Simulation summary

extra Cl atom at an interstitial site in a stack of amorphous HfO₂ between TiN(001) electrodes, 2.3 Å from the outermost atomic plane of the electrode at interface 1, 8.6×10¹³ cm⁻²; DFT (PBEsol) (remark: one site in one model; the defect moves or rebonds away from this site; includes a wider rearrangement of the stack; only its sign was checked against measurements); shift of the electron barrier (positive if the effective work function rises) 0.07 eV